PBEsol gives NaCuSe in P-6m2 a calculated E_g of 0.00 eV. LC-ωPBE predicts that TeBr3 in Cm (at 1 GPa) has a calculated E_g of 7.29 eV. HISS predicts that TaMoW2 in Fm-3m (on the lattice of TaNbW2) has a calculated E_g of 0.00 eV. r2SCANh gives Cd2Zn3Se4Te in R3m a calculated E_g of 0.84 eV.